Simulation summary

We ran r2SCAN+rVV10 on hexagonal Cu3MgCa2As3 (space group P6_3/mmc, hexagonal) and found that its volume per atom is 18 A^3/atom.
When orthorhombic SrAgI (space group Pnma, orthorhombic) is calculated with HSE06, the theoretical band gap is 0.2 eV.
When Ba(NH2)2 (space group C2/m) is calculated with r2SCAN, the ΔEf is -0.6 eV per atom. As measured, Ba(NH2)2 (Cc) has a formation enthalpy of -78.9 kcal/mol (298 K).
When monoclinic NH5P2 (space group C2/c, monoclinic) is calculated with r2SCAN+D4, the magnetic moment is 0.0 Bohr magnetons per atom.
We ran r2SCAN+rVV10 on orthorhombic Hf2LaTlS6 (space group Pmc2_1, orthorhombic) and found that its mass density is 6.39 g/cc, its decomposition energy ΔEd (compound minus competing phases) is 37 meV per atom and its atomization energy per atom is 5.62 eV per atom.
When EuTe2 (space group I4/mcm) is calculated with PBE, the site magnetic moment (max.) is 6.80 Bohr magnetons, the μ_0M_s is 0.00 T, the unsigned degree of spin polarisation at EF is 0.0 % and the energy advantage of parallel spin alignment over the best alternative arrangement is -1.6 meV per magnetic atom.
We ran r2SCAN on Ca2MnSb2 (space group Ibam) and found that its volume per atom is 29 A^3/atom.
We ran PBEsol, Reuss's bound at 300 K on tetragonal BeCd3S4 (space group I-42m, tetragonal) and found that its PBEsol-calculated K_Reuss at 300 K is 67 GPa.